Relaxed structures from a DFT study of these cases:
- interstitial N in Mo3Si (Pm-3n)
- a neutral Mo vacancy in Mo3Si (Pm-3n)
- N trapped at a vacancy of Mo in Mo3Si (Pm-3n)
- a neutral Si vacancy in Mo3Si (Pm-3n)
- N trapped at a vacancy of Si in Mo3Si (Pm-3n)
- N migration by the interstitial mechanism in Mo3Si (Pm-3n)

They can include metastable forms, forms that only their symmetry keeps from distorting, and reference structures, such as a clean host or a free molecule. Many lattices were held, and may come from another functional. Learned potentials proposed many of the starting structures, and made any amorphous part.

A supercell (96 Mo, 1 N and 32 Si atoms), relaxed in r2SCAN:
129
Lattice="9.778 0 9.778 0 9.778 9.778 0 -9.778 9.778" pbc="T T T"
Mo 1.207 -0.028 2.434
Mo 2.441 -1.222 4.884
Si 0.004 -0.006 4.902
Mo 2.475 1.212 4.888
Mo 0.001 -2.445 6.112
Mo 0.041 2.474 6.085
Mo 1.221 -4.886 7.335
Si 2.437 -2.442 7.338
Mo 1.225 0.011 7.328
Mo 3.671 -0.003 7.335
Mo 6.112 -0.001 7.336
Si 2.462 2.452 7.343
Mo 1.244 4.933 7.391
Mo 0 -7.324 8.527
Mo 0.003 2.451 8.531
Mo 0.002 -2.444 8.556
Mo 4.883 -2.445 8.556
Mo 4.893 2.44 8.563
Mo 2.443 -6.109 9.787
Si 0.011 -4.893 9.797
Si 4.883 -4.894 9.783
Mo 2.441 -3.662 9.787
Mo 2.442 -1.221 9.78
Mo 7.322 -1.233 9.771
Si 0.002 0.002 9.771
Si 4.882 -0.004 9.778
Mo 2.442 1.224 9.774
Mo 7.327 1.213 9.771
Mo 2.449 3.666 9.782
Mo 2.45 6.11 9.785
Si -0.001 9.767 9.77
Mo 0.005 -2.458 10.999
Mo 4.878 -2.45 11.002
Mo 0.002 2.446 10.99
Mo 4.883 2.44 11.001
Si 2.483 -7.38 12.188
Mo 3.653 -4.897 12.224
Mo 6.103 -4.895 12.222
Si 2.431 -2.459 12.227
Si 7.321 -2.467 12.224
Mo 8.525 -0.062 12.192
Mo 1.222 -0.001 12.217
Mo 3.658 -0.004 12.22
Mo 6.1 -0.009 12.217
Si 2.437 2.444 12.221
Si 7.312 2.43 12.213
Mo 1.218 4.887 12.219
Mo 3.659 4.884 12.224
Mo 6.091 4.89 12.214
Si 2.442 7.325 12.222
Mo 1.194 -4.945 12.286
Mo 9.729 2.262 13.322
Mo 4.889 -2.443 13.443
Mo 9.776 -2.443 13.445
Mo 0.002 2.446 13.43
Mo 4.878 2.435 13.444
Mo 4.877 7.338 13.445
Mo 4.903 -7.338 13.451
N 0.65 -5.881 14.233
Mo 2.574 -6.098 14.708
Mo 7.345 -6.114 14.666
Si 4.928 -4.886 14.67
Mo 7.339 -3.668 14.671
Mo 2.51 -3.633 14.7
Mo 2.447 -1.21 14.67
Mo 7.338 -1.227 14.664
Si 0.001 0.026 14.653
Si 4.889 -0.005 14.668
Mo 2.443 1.228 14.664
Mo 7.329 1.212 14.656
Mo 2.444 3.669 14.664
Mo 7.276 3.651 14.671
Si 0.004 4.887 14.661
Si 4.867 4.885 14.669
Mo 2.439 6.111 14.668
Mo 7.26 6.128 14.656
Si 9.554 5.204 14.844
Mo 4.932 -7.353 15.907
Mo 0.012 -2.351 15.918
Mo 4.898 -2.442 15.892
Mo 0.006 2.446 15.879
Mo 4.88 2.442 15.889
Mo 4.871 7.341 15.893
Si 7.346 -7.327 17.112
Mo 3.687 -4.888 17.122
Mo 6.124 -4.892 17.117
Mo 8.563 -4.882 17.112
Si 2.455 -2.427 17.128
Si 7.337 -2.441 17.113
Mo 1.224 0.012 17.111
Mo 3.67 0.004 17.112
Mo 6.115 0.008 17.111
Mo 8.558 0.007 17.105
Si 2.447 2.45 17.111
Si 7.347 2.451 17.098
Mo 3.659 4.891 17.115
Mo 6.098 4.893 17.118
Mo 8.546 4.901 17.149
Si 7.325 7.338 17.11
Mo 4.896 -2.441 18.336
Mo 4.893 2.441 18.329
Mo 9.773 7.342 18.351
Mo 2.446 1.219 19.545
Mo 7.339 1.224 19.547
Mo 7.334 -6.12 19.55
Si 4.894 -4.889 19.557
Mo 7.338 -3.67 19.558
Mo 2.448 -1.225 19.555
Mo 7.339 -1.222 19.553
Si 4.894 0.001 19.554
Mo 7.329 3.662 19.555
Si 9.774 4.883 19.567
Mo 7.32 6.109 19.562
Mo 9.768 -7.373 20.723
Mo 4.891 -2.443 20.779
Mo 4.898 2.442 20.774
Mo 9.775 7.312 20.781
Mo 8.509 -4.888 21.955
Si 7.329 -2.431 21.998
Mo 3.665 -0.012 21.996
Mo 6.113 0.001 21.993
Mo 8.555 0.006 21.989
Si 7.337 2.446 21.995
Mo 8.552 4.885 21.999
Mo 9.766 -2.416 23.222
Mo 7.326 -1.209 24.444
Si 4.892 0.003 24.441
Mo 7.346 1.227 24.443
Mo 8.553 0.013 26.892

A supercell (95 Mo, 1 N and 32 Si atoms), relaxed in r2SCAN:
128
Lattice="9.778 0 9.778 0 9.778 9.778 0 -9.778 9.778" pbc="T T T"
N 1.635 -1.14 2.82
Mo 0.026 -2.402 3.67
Mo 2.418 -1.223 4.888
Si 4.846 -0.005 4.859
Mo 2.436 1.245 4.938
Mo 0.005 -2.44 6.111
Mo 1.221 -4.887 7.331
Si 2.445 -2.44 7.345
Mo 6.116 0 7.329
Si 2.441 2.446 7.348
Mo 1.221 4.891 7.333
Mo 1.228 0.001 7.353
Mo 3.672 0.002 7.356
Mo 0.001 -7.332 8.548
Mo 0.004 7.335 8.544
Mo 4.894 -2.44 8.558
Mo 4.894 2.439 8.557
Mo 2.439 -6.104 9.781
Si 0.004 -4.888 9.775
Si 4.885 -4.893 9.777
Mo 2.45 -3.664 9.779
Mo 2.453 -1.219 9.786
Mo 7.361 -1.222 9.769
Si 4.917 -0.005 9.797
Mo 2.45 1.218 9.784
Mo 7.358 1.224 9.769
Mo 2.445 3.664 9.782
Si 0.002 4.896 9.786
Si 4.888 4.886 9.775
Mo 2.442 6.11 9.767
Mo 4.908 -2.442 11.001
Mo 4.909 2.429 11
Mo 0.001 7.344 10.977
Si 2.392 -7.373 12.224
Mo 1.223 -4.887 12.222
Mo 3.663 -4.894 12.221
Mo 6.109 -4.887 12.223
Si 2.447 -2.437 12.22
Si 7.375 -2.42 12.226
Mo 1.22 -0.001 12.222
Mo 3.698 -0.001 12.22
Mo 6.236 -0.006 12.221
Mo 8.746 0.01 12.227
Si 2.442 2.419 12.219
Si 7.355 2.421 12.224
Mo 3.687 4.827 12.223
Mo 1.225 4.875 12.221
Mo 6.125 4.884 12.22
Si 2.547 7.16 12.163
Mo 4.85 -7.348 13.446
Mo 4.906 -2.442 13.438
Mo 4.903 2.432 13.442
Mo 9.772 2.446 13.446
Mo 4.884 7.322 13.442
Si 4.913 -0.003 14.643
Mo 2.437 -6.099 14.668
Mo 7.329 -6.113 14.663
Si 0.001 -4.886 14.666
Si 4.886 -4.894 14.663
Si 9.777 -4.873 14.658
Mo 2.446 -3.661 14.659
Mo 7.334 -3.674 14.669
Mo 2.452 -1.218 14.657
Mo 7.353 -1.226 14.674
Si 9.761 0.051 14.702
Mo 2.448 1.221 14.656
Mo 7.342 1.228 14.682
Mo 2.448 3.662 14.662
Mo 7.335 3.673 14.665
Si 4.895 4.886 14.668
Mo 2.458 6.096 14.687
Mo 7.334 6.112 14.665
Mo 4.888 -7.336 15.892
Mo 4.895 -2.443 15.881
Mo 4.891 2.444 15.887
Mo 9.775 2.46 15.905
Mo 4.875 7.338 15.891
Si 7.335 -7.332 17.109
Mo 3.667 -4.895 17.106
Mo 6.111 -4.892 17.11
Mo 8.554 -4.888 17.107
Si 2.445 -2.452 17.083
Si 7.337 -2.444 17.113
Mo 1.225 0.004 17.085
Mo 3.668 0.003 17.081
Mo 6.111 0 17.116
Mo 8.552 0.005 17.127
Si 2.441 2.448 17.104
Si 7.33 2.449 17.118
Mo 3.666 4.89 17.113
Mo 6.111 4.89 17.112
Mo 8.554 4.893 17.117
Si 7.332 7.334 17.108
Mo 4.891 -2.447 18.319
Mo 9.776 -2.442 18.337
Mo 4.884 2.439 18.331
Mo 9.771 2.446 18.345
Mo 2.471 -1.209 19.452
Mo 2.438 1.221 19.52
Mo 7.336 -6.108 19.554
Mo 7.336 -3.67 19.555
Mo 7.315 -1.223 19.558
Si 0.038 0.011 19.576
Si 4.861 0.003 19.586
Si 9.771 -0.001 19.574
Mo 7.314 1.22 19.565
Mo 7.33 3.667 19.563
Mo 7.337 6.108 19.562
Mo 9.77 -7.321 20.779
Mo 4.878 -2.445 20.767
Mo 9.774 -2.44 20.776
Mo 4.854 2.437 20.778
Mo 9.766 2.442 20.785
Mo 8.561 -4.874 21.999
Si 7.32 -2.426 21.996
Mo 3.36 -0.006 22.002
Mo 5.983 -0.004 22.001
Mo 8.501 0 22.001
Si 7.301 2.429 22.003
Mo 8.552 4.893 22.007
Mo 9.77 -2.44 23.218
Mo 9.768 2.443 23.221
Mo 7.314 -1.22 24.441
Si 9.77 -0.001 24.426
Mo 7.312 1.218 24.44
Mo 9.774 -2.438 25.655
Mo 9.774 2.446 25.66
Mo 8.556 0.002 26.883

A supercell (96 Mo, 1 N and 31 Si atoms), relaxed in r2SCAN:
128
Lattice="9.778 0 9.778 0 9.778 9.778 0 -9.778 9.778" pbc="T T T"
Mo 1.215 -0.036 2.463
Mo -0.001 -2.456 3.656
Mo -0.001 2.447 3.659
Si -0.001 -4.872 4.875
Mo 2.451 -1.216 4.886
Si -0.001 0.003 4.883
Mo 2.445 1.226 4.892
Si -0.001 4.891 4.89
Mo -0.001 -2.419 6.1
Mo -0.001 2.44 6.11
Mo 1.232 -4.83 7.306
Si 2.451 -2.422 7.332
Mo 1.227 0.004 7.334
Mo 3.677 0.004 7.339
Mo 6.125 0.002 7.336
Si 2.453 2.441 7.335
Mo 1.223 4.886 7.332
Mo -0.001 2.44 8.547
Mo -0.001 -2.437 8.552
Mo 4.89 -2.445 8.557
Mo 4.92 2.438 8.559
Mo -0.001 7.317 8.574
N 0.001 -8.871 9.367
Mo 2.434 -6.124 9.774
Si -0.001 -4.886 9.793
Si 4.875 -4.897 9.777
Mo 2.446 -3.671 9.774
Mo 7.337 -1.255 9.794
Mo 2.453 -1.219 9.782
Si -0.001 -0.003 9.775
Si 4.938 0.012 9.779
Mo 2.452 1.218 9.779
Mo 7.502 1.166 9.772
Mo 2.45 3.66 9.776
Si -0.001 4.895 9.778
Mo 2.456 6.096 9.78
Mo -0.001 -7.39 11.002
Mo -0.001 -2.437 11.001
Mo 4.885 -2.444 11
Mo -0.001 2.44 10.984
Mo 4.915 2.433 10.998
Mo -0.001 7.331 10.994
Si 2.429 -7.342 12.212
Mo 1.221 -4.887 12.222
Mo 3.663 -4.894 12.221
Mo 6.106 -4.896 12.218
Si 7.328 -2.459 12.226
Si 2.442 -2.444 12.226
Mo 1.222 -0.003 12.225
Mo 3.669 0 12.224
Mo 6.123 -0.002 12.224
Mo 8.561 -0.036 12.241
Si 2.457 2.44 12.218
Si 7.348 2.436 12.212
Mo 1.225 4.88 12.218
Mo 3.671 4.882 12.218
Mo 6.114 4.884 12.221
Si 2.449 7.319 12.226
Mo 4.88 -7.336 13.445
Mo 4.882 -2.444 13.445
Mo -0.001 2.432 13.406
Mo 4.896 2.442 13.445
Mo 4.894 7.334 13.445
Mo -0.001 -2.438 13.454
Si 4.894 -9.775 14.668
Mo 2.439 -6.111 14.666
Mo 7.329 -6.104 14.652
Si 4.882 -4.888 14.664
Mo 2.437 -3.667 14.672
Mo 7.328 -3.663 14.66
Mo 2.436 -1.218 14.681
Mo 7.326 -1.216 14.664
Si -0.001 0.004 14.711
Si 4.883 0.003 14.668
Mo 2.44 1.225 14.669
Mo 7.332 1.226 14.67
Mo 2.448 3.674 14.652
Mo 7.338 3.667 14.666
Si 4.895 4.89 14.665
Mo 2.449 6.115 14.66
Mo 7.34 6.111 14.672
Mo -0.001 2.501 15.824
Mo 4.889 -7.335 15.885
Mo -0.001 -2.441 15.906
Mo 4.881 -2.443 15.892
Mo 4.888 2.443 15.885
Mo 4.896 7.335 15.892
Si 7.323 -7.3 17.093
Mo 3.663 -4.895 17.111
Mo 6.106 -4.878 17.108
Mo 8.544 -4.83 17.084
Si 2.437 -2.436 17.115
Si 7.326 -2.422 17.11
Mo 3.651 0.002 17.114
Mo 6.1 0.004 17.117
Mo 8.55 0.004 17.112
Si 7.324 2.441 17.113
Si 2.454 2.478 17.093
Mo 3.671 4.9 17.108
Mo 6.114 4.883 17.111
Mo 8.554 4.886 17.11
Si 7.34 7.342 17.115
Mo 1.212 0.033 17.183
Mo 9.777 -7.152 18.208
Mo 4.887 -2.445 18.335
Mo 4.857 2.438 18.337
Mo 2.274 1.166 19.549
Mo 7.343 -6.124 19.552
Si 4.901 -4.897 19.555
Mo 7.331 -3.671 19.552
Mo 2.44 -1.255 19.572
Mo 7.324 -1.219 19.56
Si 4.839 0.012 19.557
Mo 7.325 1.218 19.557
Mo 7.327 3.66 19.554
Mo 7.321 6.096 19.558
Mo 4.892 -2.444 20.778
Mo 4.862 2.433 20.776
Mo 8.556 -4.886 22
Si 7.335 -2.444 22.004
Mo 3.654 -0.002 22.002
Mo 6.108 0 22.002
Mo 8.555 -0.003 22.003
Si 7.32 2.44 21.996
Mo 8.552 4.88 21.996
Mo 7.337 1.225 24.447
Mo 7.341 -1.218 24.459
Mo 8.565 0.033 26.961

A supercell (96 Mo, 1 N and 31 Si atoms), relaxed in r2SCAN:
128
Lattice="9.778 0 9.778 0 9.778 9.778 0 -9.778 9.778" pbc="T T T"
Mo 0.098 0 0.167
Mo 2.439 -1.222 4.885
Si 0.045 0 4.863
Si 4.862 0 4.86
Mo 2.439 1.222 4.885
Mo 0.002 -2.442 6.116
Mo 0.002 2.443 6.116
Mo 1.226 -4.881 7.331
Si 2.438 -2.436 7.334
Mo 1.226 0 7.334
Mo 3.666 0 7.341
Mo 6.119 0 7.333
Si 2.438 2.436 7.334
Mo 1.225 4.881 7.331
Mo 4.886 -2.443 8.553
Mo 4.886 2.443 8.553
Mo 2.429 -6.084 9.789
Si 4.886 -4.888 9.78
Mo 2.441 -3.651 9.781
Mo 2.451 -1.216 9.779
Mo 7.327 -1.231 9.778
Si 4.901 0 9.793
Mo 2.451 1.216 9.779
Mo 7.327 1.23 9.778
Mo 2.441 3.651 9.781
Si 4.886 4.888 9.78
Mo 2.429 6.084 9.789
Mo 4.895 -2.444 11.002
Mo 4.896 2.444 11.002
Mo 3.662 -4.878 12.225
Mo 6.105 -4.894 12.224
Mo 1.214 -4.835 12.236
Si 2.445 -2.42 12.223
Si 7.341 -2.433 12.233
Mo 1.229 0 12.228
Mo 3.696 0 12.219
Mo 6.232 0 12.225
Si 2.445 2.42 12.223
Si 7.341 2.433 12.233
Mo 1.214 4.834 12.236
Mo 3.662 4.878 12.225
Mo 6.105 4.894 12.224
Si 2.417 -7.27 12.259
Mo 8.741 0 12.26
Si 2.417 7.271 12.258
Mo 4.862 -7.346 13.445
Mo 9.77 -2.478 13.445
Mo 4.899 -2.439 13.442
Mo 4.899 2.439 13.442
Mo 9.77 2.478 13.445
Mo 4.861 7.346 13.445
Si 4.917 0 14.647
Mo 2.441 -6.099 14.678
Mo 7.325 -6.115 14.666
Si 4.884 -4.893 14.667
Mo 2.444 -3.661 14.667
Mo 7.33 -3.676 14.671
Mo 2.455 -1.22 14.667
Mo 7.351 -1.229 14.676
Mo 2.456 1.22 14.667
Mo 7.351 1.229 14.676
Mo 2.444 3.661 14.667
Mo 7.33 3.676 14.67
Si 4.884 4.893 14.667
Mo 2.441 6.099 14.678
Mo 7.325 6.114 14.666
Mo 4.88 -7.336 15.89
Mo 4.896 -2.448 15.882
Mo 4.896 2.448 15.882
Mo 4.88 7.336 15.89
Si 7.329 -7.335 17.113
Mo 3.667 -4.897 17.118
Mo 6.112 -4.891 17.109
Mo 8.553 -4.888 17.108
Si 2.453 -2.464 17.092
Si 7.345 -2.444 17.109
Mo 1.233 0 17.076
Mo 3.677 0 17.092
Mo 6.117 0 17.11
Mo 8.556 0 17.1
Si 7.345 2.444 17.109
Si 2.453 2.464 17.092
Mo 3.667 4.897 17.118
Mo 6.112 4.891 17.109
Mo 8.553 4.888 17.108
Si 7.329 7.335 17.113
Mo 9.775 -7.311 18.333
Mo 4.915 -2.46 18.318
Mo 9.775 -2.433 18.337
Mo 9.775 2.433 18.337
Mo 4.915 2.46 18.319
Mo 9.775 7.311 18.333
Si 9.773 -4.848 19.549
Mo 2.534 -1.274 19.466
Mo 7.322 -1.22 19.549
Mo 7.322 1.22 19.549
Mo 2.534 1.274 19.466
Si 9.773 4.848 19.549
Mo 7.332 -6.104 19.557
Mo 7.334 -3.668 19.558
Si 4.893 0 19.583
Si 9.773 0 19.563
Mo 7.334 3.667 19.558
Mo 7.332 6.103 19.557
Mo 9.739 -7.205 20.797
Mo 4.875 -2.446 20.777
Mo 9.769 -2.426 20.786
Mo 4.875 2.446 20.777
Mo 9.769 2.426 20.786
Mo 9.739 7.204 20.796
N 1.702 0.001 20.892
Mo 8.542 -4.851 22.01
Si 7.312 -2.42 21.998
Mo 3.356 0.001 21.987
Mo 6.019 0 22
Mo 8.506 0 21.998
Si 7.312 2.42 21.998
Mo 8.542 4.851 22.011
Mo 9.768 -2.415 23.23
Mo 9.768 2.415 23.23
Si 9.775 -4.876 24.447
Mo 7.311 -1.219 24.441
Si 9.762 0 24.444
Mo 7.311 1.219 24.441
Si 9.775 4.876 24.447
Mo 9.771 -2.438 25.677
Mo 9.771 2.438 25.677
Mo 8.557 0 26.887
